Q: What does r2SCAN meta-GGA give for interstitial O next to interstitial O in beta-Ga2O3 (space group C2/m) (charge 0, at a 3-fold site of O, C1 but nearly Cs symmetry, atom: one of the defect's two O, with 1 O and 1 Ga as neighbours)?
A: The O-O-Ga angle is 81 deg.